transition-state theory on RPBE//r2SCAN+rVV10 run on hydroxylated low-cristobalite SiO2(101) with 4.9 non-geminal silanols per nm², etch step (*O)3Si(OH) + HF(g) → (*O)2SiF(OH) + *OH (HF breaking the Si-O back bond, with a neighbouring group of the surface as the proton's relay), cell area 1.63 nm² (remark: r2SCAN+rVV10 missed its lab check on barriers; a lower path may exist) finished: common logarithm of the reaction frequency per free site in s⁻¹ at 25 °C, gas supplied at 1 Torr = -32.6, common logarithm of the reaction frequency per free site in s⁻¹ at 250 °C, gas supplied at 1 Torr = -17.9, common logarithm of the reaction frequency per free site in s⁻¹ at 600 °C, gas supplied at 1 Torr = -10.0, log10 of the first-order rate constant in s⁻¹ for reaction of the adsorbed reactant at 25 °C = -28.4, log10 of the first-order rate constant in s⁻¹ for reaction of the adsorbed reactant at 250 °C = -11.0, log10 of the first-order rate constant in s⁻¹ for reaction of the adsorbed reactant at 600 °C = -1.9